Simulation summary

| Formula | Case | Functional | Remark | Nuclear quadrupole coupling constant C_Q of ⁶⁷Zn [MHz] |
|---|---|---|---|---|
| am-InGaZnO4 | Zn atom (bonded to 4 O and 1 H; to 5 O without the defect; 2.21 Å from the defect) at an O vacancy holding one H (charge +1; as H on metal; the missing O was bonded to 2 In and 2 Zn; nearest metals In at 2.0 Å, Zn at 2.2 Å, Zn at 2.2 Å, In at 2.6 Å and Zn at 3.2 Å) | LAK on r2SCAN geometries | such values missed their lab check; a learned potential made the glass | 22.9 |